transition-state theory on r²SCAN+rVV10 gives one HCl molecule in phosphosilicate glass (P/Si molar ratio 0.125, simulated as Si32P4O74) (at the migration bottleneck of one glass model, inside a ring with 8 Si, 2 P and 10 O members, centred 2.03 Å from the nearest atom before gas insertion, tightest contact 1.36 Å from guest H to host O) (remark: not checked against measurements; the glass is a bond-switching model; for the intact gas, which may also react with the glass; uncertain by an order of magnitude or more; a real film may be far more permeable) a log10 of the permeability in mol/(m s Pa) (that cell's, dilute gas, 200 °C) of -21.9, a log10 of the permeability in mol/(m s Pa) (that cell's, dilute gas, 400 °C) of -20.1 and a log10 of the permeability in mol/(m s Pa) (that cell's, dilute gas, 900 °C) of -18.2.
transition-state theory on rev-vdW-DF2 on r²SCAN+rVV10 geometries gives one Ar atom in amorphous Si40O70 cell representing SiOₓ at x = 1.75 (remark: not checked against measurements; the glass is a bond-switching model; uncertain by an order of magnitude or more; a real film may be far more permeable) a log10 of the permeability in mol/(m s Pa) (dilute gas, 200 °C, median over 5 cells) of -27.0, a log10 of the permeability in mol/(m s Pa) (dilute gas, 400 °C, median over 5 cells) of -23.1 and a log10 of the permeability in mol/(m s Pa) (dilute gas, 900 °C, median over 5 cells) of -19.2.
transition-state theory on rev-vdW-DF2 on r²SCAN+rVV10 geometries predicts that one N2 molecule in normal-density SiO2 continuous random network generated by bond switching (remark: the same calculation in r2SCAN+rVV10 missed its lab check on average over such films; the glass is a bond-switching model; uncertain by an order of magnitude or more; this model of silica is too open, and so too permeable; in some cells the top is approximate, as no saddle converged) has a log10 of the permeability in mol/(m s Pa) (dilute gas, 25 °C, median over 5 cells) of -30.7, a log10 of the permeability in mol/(m s Pa) (dilute gas, 200 °C, median over 5 cells) of -25.0, a log10 of the permeability in mol/(m s Pa) (dilute gas, 400 °C, median over 5 cells) of -22.1 and a log10 of the permeability in mol/(m s Pa) (dilute gas, 900 °C, median over 5 cells) of -19.0.
transition-state theory on PBE0-D3(BJ) on r²SCAN+rVV10 geometries predicts that one triplet O2 molecule in C96H54 model of a-C:H at 36 at% H (remark: not checked against measurements; the glass is a bond-switching model; the search can miss sites where the gas takes an electron or reacts; may hold only below about 10^5 Pa; uncertain by an order of magnitude or more; a real film may be far more permeable; in some cells a lower path may be missing, or another electronic state may be lower, or the top is approximate, as no saddle converged) has a log10 of the permeability in mol/(m s Pa) (dilute gas, 25 °C, median over 5 cells) of -42.0.
transition-state theory on r²SCAN+rVV10 gives one Ne atom in HfO2 glass (single-cell bottleneck in a ring containing 5 hafnium and 5 oxygen atoms, center-to-nearest-atom distance 0.82 Å in the pristine glass, closest approach 2.18 Å between Ne and O) (remark: not checked against measurements; a learned potential made the glass; bonds of the glass change; uncertain by an order of magnitude or more; a real film may be far more permeable) a log10 of the permeability in mol/(m s Pa) (that cell's, dilute gas, 25 °C) of -48.8, a log10 of the permeability in mol/(m s Pa) (that cell's, dilute gas, 200 °C) of -35.9 and a log10 of the permeability in mol/(m s Pa) (that cell's, dilute gas, 400 °C) of -29.4.
transition-state theory on r²SCAN+rVV10 predicts that one H2 molecule in borosilicate glass with a 4:15 molar ratio of boron to silicon (model composition Si30B8O72) (at the migration bottleneck of one glass model, inside a ring with 6 Si, 2 B and 8 O members, centred 2.05 Å from the nearest atom before gas insertion, tightest contact 2.11 Å from guest H to host O) (remark: not checked against measurements; the glass is a bond-switching model; uncertain by an order of magnitude or more; a real film may be far more permeable) has a log10 of the permeability in mol/(m s Pa) (that cell's, dilute gas, 25 °C) of -21.1, a log10 of the permeability in mol/(m s Pa) (that cell's, dilute gas, 200 °C) of -18.0, a log10 of the permeability in mol/(m s Pa) (that cell's, dilute gas, 400 °C) of -16.4 and a log10 of the permeability in mol/(m s Pa) (that cell's, dilute gas, 900 °C) of -14.7.
transition-state theory on PBE0-D3(BJ) on r²SCAN+rVV10 geometries gives one triplet O2 molecule in porous organosilicate glass (SiCOH) with two methyl groups to three Si (modelled as Si27C18O45H54) (remark: not checked against measurements; the glass is a bond-switching model; the search can miss sites where the gas takes an electron or reacts; may be far too high, as there is hardly a barrier; uncertain by an order of magnitude or more; a real film may be far more permeable; in some cells the top is approximate, as no saddle converged, or a lower path may be missing) a log10 of the permeability in mol/(m s Pa) (dilute gas, 25 °C, median over 5 cells) of -11.2, a log10 of the permeability in mol/(m s Pa) (dilute gas, 200 °C, median over 5 cells) of -11.7 and a log10 of the permeability in mol/(m s Pa) (dilute gas, 400 °C, median over 5 cells) of -11.9.
transition-state theory on r²SCAN+rVV10 predicts that one Ne atom in hydrogenated amorphous SiCN with 21 atomic percent hydrogen (simulated as Si46N32C26H28) (one cell's bottleneck, ring composition 11 Si, 5 C, 6 N, center 1.83 Å from the nearest unperturbed host atom, shortest guest–host distance 1.97 Å (Ne–H)) (remark: not checked against measurements; the glass is a bond-switching model; uncertain by an order of magnitude or more; a real film may be far more permeable) has a log10 of the permeability in mol/(m s Pa) (that cell's, dilute gas, 25 °C) of -17.9, a log10 of the permeability in mol/(m s Pa) (that cell's, dilute gas, 200 °C) of -16.3 and a log10 of the permeability in mol/(m s Pa) (that cell's, dilute gas, 400 °C) of -15.5.
transition-state theory on r²SCAN+rVV10 predicts that one Kr atom in amorphous SiOCN with 11% H (modelled as Si40O40N18C10H14) (at one cell's bottleneck, in a ring of 9 Si, 6 N and 3 O atoms, centred 1.64 Å from the nearest atom of the undisturbed glass, closest contact Kr to H 2.42 Å) (remark: not checked against measurements; the glass is a bond-switching model; uncertain by an order of magnitude or more; a real film may be far more permeable) has a log10 of the permeability in mol/(m s Pa) (that cell's, dilute gas, 200 °C) of -30.8 and a log10 of the permeability in mol/(m s Pa) (that cell's, dilute gas, 400 °C) of -25.9.
transition-state theory on rev-vdW-DF2 on r²SCAN+rVV10 geometries predicts that one He atom in amorphous Nb2O5 (remark: not checked against measurements; a learned potential made the glass; uncertain by an order of magnitude or more; a real film may be far more permeable) has a log10 of the permeability in mol/(m s Pa) (dilute gas, 25 °C, median over 5 cells) of -23.6, a log10 of the permeability in mol/(m s Pa) (dilute gas, 200 °C, median over 5 cells) of -19.7 and a log10 of the permeability in mol/(m s Pa) (dilute gas, 400 °C, median over 5 cells) of -17.7.
transition-state theory on r²SCAN+rVV10 gives one Ne atom in Si3N4 glass (remark: not checked against measurements; a learned potential made the glass; uncertain by an order of magnitude or more; a real film may be far more permeable; in some cells the top is approximate, as no saddle converged) a log10 of the permeability in mol/(m s Pa) (dilute gas, 25 °C, median over 5 cells) of -88.8, a log10 of the permeability in mol/(m s Pa) (dilute gas, 200 °C, median over 5 cells) of -61.2, a log10 of the permeability in mol/(m s Pa) (dilute gas, 400 °C, median over 5 cells) of -47.3 and a log10 of the permeability in mol/(m s Pa) (dilute gas, 900 °C, median over 5 cells) of -33.0.
transition-state theory on PBE0-D3(BJ) on r²SCAN+rVV10 geometries gives one Ar atom in ZrO2 glass (remark: not checked against measurements; a learned potential made the glass; uncertain by an order of magnitude or more; a real film may be far more permeable; in some cells a lower path may be missing, or what the saddle joins is unconfirmed, or the barrier is only a lower bound for its path) a log10 of the permeability in mol/(m s Pa) (dilute gas, 25 °C, median over 5 cells) of -104.6, a log10 of the permeability in mol/(m s Pa) (dilute gas, 200 °C, median over 5 cells) of -71.3 and a log10 of the permeability in mol/(m s Pa) (dilute gas, 400 °C, median over 5 cells) of -54.4.
transition-state theory on r²SCAN+rVV10 predicts that one CO2 molecule in amorphous organosilica (SiCOH) with a quarter of its siloxane linkages replaced by Si-CH2-Si (represented by Si32C16O48H32) (single-cell bottleneck, ring: 7 Si + 7 O, centre to nearest atom of unperturbed glass: 2.45 Å, shortest contact: O–H 2.58 Å) (remark: not checked against measurements; the glass is a bond-switching model; uncertain by an order of magnitude or more; a real film may be far more permeable) has a log10 of the permeability in mol/(m s Pa) (that cell's, dilute gas, 200 °C) of -17.0 and a log10 of the permeability in mol/(m s Pa) (that cell's, dilute gas, 400 °C) of -16.6.
transition-state theory on PBE0-D3(BJ) on r²SCAN+rVV10 geometries predicts that one H2O molecule in Al2O3 glass (remark: not checked against measurements; a learned potential made the glass; may hold only below about 10^-6 Pa; for the intact gas, which may also react with the glass; may be too low, as a cell with no path isn't counted; uncertain by an order of magnitude or more; a real film may be far more permeable; in some cells the gas reacts beyond the saddle, or a lower path may be missing) has a log10 of the permeability in mol/(m s Pa) (dilute gas, 25 °C, median from one cell) of -52.5.
transition-state theory on r²SCAN+rVV10 gives one Xe atom in a-SiO2 (1 OH per 6 Si, Si36O75H6 supercell) (single-cell bottleneck in a ring containing 12 silicon and 12 oxygen atoms, center-to-nearest-atom distance 2.36 Å in the pristine glass, closest approach 2.89 Å between Xe and O) (remark: not checked against measurements; the glass is a bond-switching model; uncertain by an order of magnitude or more; a real film may be far more permeable) a log10 of the permeability in mol/(m s Pa) (that cell's, dilute gas, 25 °C) of -34.7, a log10 of the permeability in mol/(m s Pa) (that cell's, dilute gas, 200 °C) of -27.3 and a log10 of the permeability in mol/(m s Pa) (that cell's, dilute gas, 400 °C) of -23.4.
transition-state theory on r²SCAN on r²SCAN+rVV10 geometries predicts that one H2O molecule in SiBCN (amorphous, 8 at% H, model formula Si28B24N54C8H10) (remark: not checked against measurements; the glass is a bond-switching model; for the intact gas, which may also react with the glass; may be too low, as a cell with no path isn't counted; uncertain by an order of magnitude or more; a real film may be far more permeable; in some cells what the saddle joins is unconfirmed, or the barrier is only a lower bound for its path, or a lower path may be missing, or the gas only turns or shifts at the saddle) has a log10 of the permeability in mol/(m s Pa) (dilute gas, 200 °C, median over 4 cells) of -21.5 and a log10 of the permeability in mol/(m s Pa) (dilute gas, 400 °C, median over 4 cells) of -19.8.
transition-state theory on r²SCAN+rVV10 predicts that one Cl2 molecule in fluorosilicate glass (SiOF) with 7% F (modelled as Si36F8O68) (at one cell's bottleneck, in a ring of 12 Si and 12 O atoms, centred 2.47 Å from the nearest atom of the undisturbed glass, closest contact Cl to F 2.77 Å) (remark: not checked against measurements; the glass is a bond-switching model; uncertain by an order of magnitude or more; a real film may be far more permeable) has a log10 of the permeability in mol/(m s Pa) (that cell's, dilute gas, 200 °C) of -20.2, a log10 of the permeability in mol/(m s Pa) (that cell's, dilute gas, 400 °C) of -18.7 and a log10 of the permeability in mol/(m s Pa) (that cell's, dilute gas, 900 °C) of -17.2.
transition-state theory on rev-vdW-DF2 on r²SCAN+rVV10 geometries gives one H2O molecule in amorphous carbon-doped silicon oxide (SiCOH) with a methyl/Si molar ratio of one third (represented by Si30C10O55H30) (remark: not checked against measurements; the glass is a bond-switching model; uncertain by an order of magnitude or more; a real film may be far more permeable; in some cells one of the path's saddles is unconfirmed, so the barrier may be too low, or a lower path may be missing) a log10 of the permeability in mol/(m s Pa) (dilute gas, 200 °C, median over 5 cells) of -16.4 and a log10 of the permeability in mol/(m s Pa) (dilute gas, 400 °C, median over 5 cells) of -15.9.
transition-state theory on rev-vdW-DF2 on r²SCAN+rVV10 geometries gives one Ne atom in Si2N2O glass (remark: not checked against measurements; a learned potential made the glass; uncertain by an order of magnitude or more; a real film may be far more permeable) a log10 of the permeability in mol/(m s Pa) (dilute gas, 25 °C, median over 5 cells) of -46.8, a log10 of the permeability in mol/(m s Pa) (dilute gas, 200 °C, median over 5 cells) of -34.6, a log10 of the permeability in mol/(m s Pa) (dilute gas, 400 °C, median over 5 cells) of -28.5 and a log10 of the permeability in mol/(m s Pa) (dilute gas, 900 °C, median over 5 cells) of -22.2.
transition-state theory on r²SCAN+rVV10 predicts that one Cl2 molecule in amorphous silicon oxycarbide with 9% C and no H (modelled as Si42C10O64) (remark: not checked against measurements; the glass is a bond-switching model; for the intact gas, which may also react with the glass; may be too low, as a cell with no path isn't counted; uncertain by an order of magnitude or more; a real film may be far more permeable; in some cells the top is approximate, as no saddle converged) has a log10 of the permeability in mol/(m s Pa) (dilute gas, 200 °C, median over 4 cells) of -25.0, a log10 of the permeability in mol/(m s Pa) (dilute gas, 400 °C, median over 4 cells) of -22.3 and a log10 of the permeability in mol/(m s Pa) (dilute gas, 900 °C, median over 4 cells) of -19.4.
transition-state theory on r²SCAN+rVV10 gives one HCl molecule in hydrogenated amorphous silicon carbide (SiC:H) with 42% H (modelled as Si40C44H60) (at one cell's bottleneck, centred 1.82 Å from the nearest atom of the undisturbed glass, closest contact H to H 1.23 Å) (remark: not checked against measurements; the glass is a bond-switching model; for the intact gas, which may also react with the glass; a lower path may be missing; uncertain by an order of magnitude or more; a real film may be far more permeable) a log10 of the permeability in mol/(m s Pa) (that cell's, dilute gas, 25 °C) of -35.8, a log10 of the permeability in mol/(m s Pa) (that cell's, dilute gas, 200 °C) of -28.4 and a log10 of the permeability in mol/(m s Pa) (that cell's, dilute gas, 400 °C) of -24.6.
transition-state theory on PBE0-D3(BJ) on r²SCAN+rVV10 geometries gives one CH4 molecule in organosilicate glass (SiCOH) with one methyl group to each Si (modelled as Si22C22O33H66) (remark: not checked against measurements; the glass is a bond-switching model; uncertain by an order of magnitude or more; a real film may be far more permeable; in some cells what the saddle joins is unconfirmed, or the top is approximate, as no saddle converged, or the gas only turns or shifts at the saddle, or a lower path may be missing, or one of the path's saddles is unconfirmed, so the barrier may be too low) a log10 of the permeability in mol/(m s Pa) (dilute gas, 25 °C, median over 5 cells) of -20.3, a log10 of the permeability in mol/(m s Pa) (dilute gas, 200 °C, median over 5 cells) of -18.0 and a log10 of the permeability in mol/(m s Pa) (dilute gas, 400 °C, median over 5 cells) of -16.8.
transition-state theory on r²SCAN+rVV10 gives one NH3 molecule in sp²-hybridized amorphous BN (single-cell bottleneck in a ring containing 9 boron and 9 nitrogen atoms, center-to-nearest-atom distance 2.48 Å in the pristine glass, closest approach 1.96 Å between H and N) (remark: not checked against measurements; the glass is a bond-switching model; for the intact gas, which may also react with the glass; the barrier is only a lower bound for its path; one of the path's saddles is unconfirmed, so the barrier may be too low; a lower path may be missing; uncertain by an order of magnitude or more; a real film may be far more permeable) a log10 of the permeability in mol/(m s Pa) (that cell's, dilute gas, 200 °C) of -21.4 and a log10 of the permeability in mol/(m s Pa) (that cell's, dilute gas, 400 °C) of -19.7.
transition-state theory on r²SCAN+rVV10 gives one triplet O2 molecule in BPSG with an atomic ratio B:P:Si = 3:2:14 (modeled as Si28B6P4O75) (at one cell's bottleneck, in a ring of 7 Si, 1 B, 3 P and 11 O atoms, centred 2.42 Å from the nearest atom of the undisturbed glass, closest contact O to O 2.57 Å) (remark: not checked against measurements; the glass is a bond-switching model; the search can miss sites where the gas takes an electron or reacts; uncertain by an order of magnitude or more; a real film may be far more permeable) a log10 of the permeability in mol/(m s Pa) (that cell's, dilute gas, 25 °C) of -20.4, a log10 of the permeability in mol/(m s Pa) (that cell's, dilute gas, 200 °C) of -18.3, a log10 of the permeability in mol/(m s Pa) (that cell's, dilute gas, 400 °C) of -17.2 and a log10 of the permeability in mol/(m s Pa) (that cell's, dilute gas, 900 °C) of -15.9.